Computed values

Within r2SCAN meta-GGA, Cr2As in P4/nmm is found to have a mean on site force constant (Cr) of 99 N/m and a mean on site force constant (As) of 140 N/m. Ba2FeAs2O6 in C2/m was studied in r2SCAN+U, where its mean on site force constant (Ba) equals 98 N/m, its mean on site force constant (Fe) equals 131 N/m, its mean on site force constant (As) equals 438 N/m and its mean on site force constant (O) equals 178 N/m. Within r2SCAN meta-GGA, alpha-cristobalite O2Si is found to have a mean on site force constant (Si) of 795 N/m and a mean on site force constant (O) of 420 N/m. Within r2SCAN+U, 6H-Ba3NiO9Ru2 is found to have a mean on site force constant (Ba) of 94 N/m, a mean on site force constant (Ni) of 155 N/m, a mean on site force constant (Ru) of 564 N/m and a mean on site force constant (O) of 174 N/m. monoclinic P6Sr3UY2 in C2/m was studied in r2SCAN+rVV10, where its mean on site force constant (Sr) equals 87 N/m, its mean on site force constant (Y) equals 124 N/m, its mean on site force constant (U) equals 248 N/m and its mean on site force constant (P) equals 109 N/m. monoclinic AsCa2NZn in P21/m was studied in r2SCAN meta-GGA, where its mean on site force constant (Ca) equals 94 N/m, its mean on site force constant (Zn) equals 153 N/m, its mean on site force constant (As) equals 113 N/m and its mean on site force constant (N) equals 155 N/m. Within r2SCAN+rVV10, tetragonal AlCu2GaTe4 in I-42m is found to have a mean on site force constant (Cu) of 75 N/m, a mean on site force constant (Ga) of 122 N/m, a mean on site force constant (Al) of 131 N/m and a mean on site force constant (Te) of 135 N/m. Within r2SCAN meta-GGA, trigonal IrLaO6Pd in P-31c is found to have a mean on site force constant (La) of 114 N/m, a mean on site force constant (Pd) of 555 N/m, a mean on site force constant (Ir) of 634 N/m and a mean on site force constant (O) of 194 N/m. triclinic AlO6PtSr2 in P-1 was studied in r2SCAN meta-GGA, where its mean on site force constant (Sr) equals 102 N/m, its mean on site force constant (Pt) equals 749 N/m, its mean on site force constant (Al) equals 209 N/m and its mean on site force constant (O) equals 193 N/m. Within r2SCAN meta-GGA, tetragonal AlHO4Sr3 in I4/mcm is found to have a mean on site force constant (Sr) of 122 N/m, a mean on site force constant (Al) of 454 N/m, a mean on site force constant (O) of 177 N/m and a mean on site force constant (H) of 49 N/m. Within r2SCAN+U, triclinic FeO8P2Zn2 in P-1 is found to have a mean on site force constant (Zn) of 189 N/m, a mean on site force constant (Fe) of 136 N/m, a mean on site force constant (P) of 1013 N/m and a mean on site force constant (O) of 349 N/m. Er4Rh7Sb6 in Im-3m was studied in r2SCAN meta-GGA, where its mean on site force constant (Er) equals 101 N/m, its mean on site force constant (Rh) equals 120 N/m and its mean on site force constant (Sb) equals 179 N/m. Within r2SCAN meta-GGA, monoclinic CaCuO12P4 in C2/c is found to have a mean on site force constant (Ca) of 147 N/m, a mean on site force constant (Cu) of 163 N/m, a mean on site force constant (P) of 1026 N/m and a mean on site force constant (O) of 388 N/m. Within r2SCAN meta-GGA, trigonal C6MgN6Na4S6 in P-31c is found to have a mean on site force constant (Na) of 26 N/m, a mean on site force constant (Mg) of 148 N/m, a mean on site force constant (C) of 772 N/m, a mean on site force constant (N) of 624 N/m and a mean on site force constant (S) of 218 N/m. Within r2SCAN meta-GGA, monoclinic B13N2 in C2/m is found to have a mean on site force constant (B) of 376 N/m and a mean on site force constant (N) of 518 N/m. Within r2SCAN meta-GGA, hexagonal MoPZr in P-62m is found to have a mean on site force constant (Zr) of 190 N/m, a mean on site force constant (Mo) of 258 N/m and a mean on site force constant (P) of 203 N/m. Within r2SCAN+rVV10, RbAu3S2 in P-3m1 is found to have a mean on site force constant (Rb) of 16 N/m, a mean on site force constant (Au) of 120 N/m and a mean on site force constant (S) of 156 N/m. D022 Pt3V was studied in r2SCAN meta-GGA, where its mean on site force constant (V) equals 120 N/m and its mean on site force constant (Pt) equals 189 N/m. sodalite-type Al6Ca4O13 was studied in r2SCAN meta-GGA, where its mean on site force constant (Ca) equals 140 N/m, its mean on site force constant (Al) equals 478 N/m and its mean on site force constant (O) equals 271 N/m. Within r2SCAN meta-GGA, D022 Al3Ti is found to have a mean on site force constant (Ti) of 189 N/m and a mean on site force constant (Al) of 124 N/m. FeAl2B2 in P4/mbm was studied in r2SCAN meta-GGA, where its mean on site force constant (Fe) equals 210 N/m, its mean on site force constant (Al) equals 173 N/m and its mean on site force constant (B) equals 232 N/m. orthorhombic Ho2S4Sr in Pnma was studied in r2SCAN meta-GGA, where its mean on site force constant (Sr) equals 66 N/m, its mean on site force constant (Ho) equals 141 N/m and its mean on site force constant (S) equals 105 N/m. Within r2SCAN meta-GGA, tetragonal BrC2CsN2Ni in I4/mmm is found to have a mean on site force constant (Cs) of 22 N/m, a mean on site force constant (Ni) of 264 N/m, a mean on site force constant (C) of 724 N/m, a mean on site force constant (N) of 666 N/m and a mean on site force constant (Br) of 47 N/m. Within r2SCAN+rVV10, tetragonal FeIn2S4 in I-42m is found to have a mean on site force constant (Fe) of 135 N/m, a mean on site force constant (In) of 160 N/m and a mean on site force constant (S) of 133 N/m.